First-principles data

RbZnP (space group P-6m2, #187) by HSE06 hybrid DFT → conduction-band effective mass 0.19 m_0
BaVO3Cl (space group Pnma, #62), Se_Cl defect, 1 of 8 replaced by r2SCAN meta-GGA → total magnetization of the cell 1 μB, largest single-site spin moment (m_max) 0.707 μB
BaAg2Ge2 (space group I4/mmm, #139) by optPBE-vdW (remark: doubtful: it includes the strain energy of another functional's geometry) → formation energy per atom -0.35 eV atom⁻¹
RuIr2Co2, thin film exposing the (0001) face, thickness ≈ 10 Å, indices referred to the ordered cell, Rh substituted for the outermost Ir by r2SCAN meta-GGA (remark: doubtful) → WF 5.08 eV
VRh2, (100) film, about 10 Å thick, with Pt for the outermost Rh by HSE06 hybrid DFT → computed bandgap 0.00 eV
TiSn4Se10 (space group C2/m, #12) by DFT-LDA → near-Fermi-level density of states (DOS, window half-width ≈ 0.4 eV) 0.269 states/eV per atom
CaAg2GeS4(100) surface (space group I222, #23), 16.9 Å thick film by DFT (PBEsol) → electron affinity χ 4.55 eV
Ta2W3Mo4 (space group P-3m1, #164) by HSE06 hybrid DFT → near-Fermi-level density of states (DOS, window half-width ≈ 0.4 eV) 0.313 states/eV per atom
Ti2Al3, thin film exposing the (100) face, thickness ≈ 8 Å, indexed as {110} in the underlying cubic cell, Ge substituted for the outermost Al by EV93 → WF 3.40 eV
La2CoGe2 (space group C2/m) by r²SCAN+SOC → near-Fermi-level density of states (DOS, window half-width ≈ 0.4 eV) 0.747 states/eV per atom
ordered PuAs0.75P0.25 (space group Pm-3m, #221), Sb_P defect, 1 of 4 replaced by DFT (PBEsol) → near-Fermi-level density of states (DOS, window half-width ≈ 0.4 eV) 3.074 states/eV per atom, spin polarization around the Fermi energy 96.51 %, total magnetization of the cell 79.67 μB, largest single-site spin moment (m_max) 4.662 μB
HfTiFe2Ir2Ga2 (space group P-4m2, #115), Hf_Fe^0 defect, 32-atom supercell, referenced to the pure elements by r2SCAN meta-GGA (remark: doubtful) → defect formation enthalpy ΔH_f 1.28 eV
LaYSbBi (space group R3m) by SevenNet-l3i5 (machine-learned potential) → formation energy per atom -1.10 eV atom⁻¹
In2GaP3 (space group Pmn21, #31), O_i^0 defect, 24-atom supercell, referenced to the pure elements by MACE-MPA-0 (machine-learned potential) → defect formation enthalpy ΔH_f -1.58 eV
D022 NbPd3 (space group I4/mmm, #139), Re_Nb defect, 1 of 9 replaced by DFT (PBEsol) → ΔE_sub 2.35 eV
Pb4Hf3TiO12 (space group Pm, #6) by HSE06 hybrid DFT → computed maximum gap around the Fermi energy 3.936 eV, computed HOMO-LUMO gap 3.936 eV
Mn3Pt4Ni4 (space group Immm, #71) by r2SCAN meta-GGA → average volume per atom 13.4 Å³ per atom
BaSnBi2 (space group Cmcm, #63) by DFT (PBEsol) → lowest zone-center optical phonon frequency (negative if imaginary) 27.30 cm⁻¹
TaIr4Al5 (space group P4/mmm, #123) by DFT-LDA → near-Fermi-level density of states (DOS, window half-width ≈ 0.2 eV) 0.253 states/eV per atom
Heusler Co2MnGa, V_Mn^0 defect, supercell of 32 atoms by DFT (PBEsol) → mean radial shift ⟨Δr⟩ of the defect's first neighbours (negative if inward) 0.003 Å, maximum host-atom displacement 0.021 Å
SeS (space group P212121, #19), Cl_S defect (site 2 of 2), 1 of 16 replaced by HSE06+D3(BJ) (remark: doubtful: it includes the strain energy of another functional's geometry) → ΔE_sub 0.56 eV
Sc4Au2AgGa (space group R-3m, #166), Ga_Ag^0 defect, 32-atom supercell, referenced to the pure elements by TM (remark: doubtful: it includes the strain energy of another functional's geometry) → defect formation enthalpy ΔH_f -0.79 eV
MgCu6Al (space group P-6m2, #187), Hg_Al defect, 1 of 6 replaced by DFT (PBEsol) → ΔE_sub 1.14 eV
VRh5, thin film exposing the (010) face, thickness ~11 Å, Pd replacing the outermost Rh atoms by HSE06 hybrid DFT → WF 4.55 eV